At the SCAN level, Lu1 Ni1 Zn4 in P-6m2 (remark: doubtful: it includes the strain energy of another functional's geometry) shows a formation enthalpy of -0.4 eV/atom.

According to r2SCAN, V3 W1 Zr2 in R-3m has a near-Fermi-level density of states (DOS, window half-width ≈ 0.2 eV) of 1.482 states/eV per atom, a Drude ħω_p (rms average over x, y and z) of 3.500 eV, an intraband plasma frequency ω<sub>p</sub> (E ∥ ab) of 3.419 eV, an ω<sub>p</sub> ∥ c of 3.655 eV, a direction-averaged ρλ of 9.947 10⁻¹⁶ Ω m² and a resistivity–mean free path product in the basal plane of 10.50 10⁻¹⁶ Ω m².

At the r2SCAN level, Ba1 N1 Nb1 O2 in P4mm shows a highest zone-center phonon frequency of the computed cell of 927.0 cm-1.

According to LDA+SOC, WZnAl2 in I-4m2 has a near-Fermi-level density of states (DOS, window half-width ≈ 0.2 eV) of 0.132 states/eV per atom.

At the PET-OMAD-S (machine-learned potential) level, Cs2Ca2AsBi in P4mm shows a V/N of 40 Å³ per atom.

According to LDA, C1 Ga3 Ge1 N3 in Pm (at 4.5 GPa) has an average high-frequency dielectric constant of 6.145 and a polarization-averaged long-wavelength refractive index of 2.479.

According to PBEsol, Co3N in P6322 has a magnetic moment of 0.6 Bohr magnetons per atom.

According to r2SCAN, Au1 Fe4 Ti1 in F-43m (remark: doubtful) has a near-Fermi-level density of states (DOS, window half-width ≈ 0.2 eV) of 0.672 states/eV per atom, a spin polarization around the Fermi energy of -53.81 % and a highest spin magnetic moment among all atomic sites of 2.699 μB.